| Crystal | Case | Theory | Remark | Stable charge with the Fermi level at the VBM of GaN [e] | Stable charge with the Fermi level at the CBM of GaN [e] |
|---|---|---|---|---|---|
| interstitial H atom near the interface of SiO2 with GaN(1-100) | 5.7 Å into the GaN from interface 1, bonded to 1 Ga + 1 N at charge +1, bonded to 3 Ga at charge -1 | HSE06 | one site in one model; shallow levels aren't counted | 1 | -1 |